* Ge$_{3}$As$_{2}$P (space group C2/m, No. 12): the study of doping limits (r2SCAN+rVV10, against HSE06's band edges) E$_{CBM}$ − E$_{pin}$ for n-type doping 0.12 eV, VBM-referenced Fermi energy at the hole-doping limit -0.36 eV
* Ca3Ta4O12F2 (space group R-3m): the study of doping limits (r2SCAN, against HSE06's band edges) E$_{CBM}$ − E$_{pin}$ for n-type doping 0.60 eV, VBM-referenced Fermi energy at the hole-doping limit 2.40 eV
* KSb$_{5}$S$_{8}$ (space group Pc, No. 7): the study of doping limits (r2SCAN+rVV10, against HSE06's band edges) E$_{CBM}$ − E$_{pin}$ for n-type doping 0.51 eV, VBM-referenced Fermi energy at the hole-doping limit 0.42 eV
* K$_{2}$PdSe$_{2}$ (space group C2/m, No. 12): the study of doping limits (r2SCAN+rVV10, against HSE06's band edges) E$_{CBM}$ − E$_{pin}$ for n-type doping -0.22 eV, VBM-referenced Fermi energy at the hole-doping limit -0.53 eV
* W$_{4}$SbAs$_{2}$Se$_{8}$ (space group P$\bar{1}$, No. 2): the study of doping limits (r2SCAN+rVV10, against HSE06's band edges) E$_{CBM}$ − E$_{pin}$ for n-type doping 0.01 eV
* Sr$_{4}$Zr$_{2}$TiO$_{8}$Se$_{2}$ (space group Pc, No. 7): the study of doping limits (r2SCAN, against HSE06's band edges) E$_{CBM}$ − E$_{pin}$ for n-type doping -0.04 eV
* GaAs: the study of doping limits (r2SCAN, against HSE06's band edges) E$_{CBM}$ − E$_{pin}$ for n-type doping -0.34 eV, VBM-referenced Fermi energy at the hole-doping limit -0.92 eV
* Cs12Bi3CuO11 (space group P1): the study of doping limits (r2SCAN+rVV10, against HSE06's band edges) E$_{CBM}$ − E$_{pin}$ for n-type doping 0.65 eV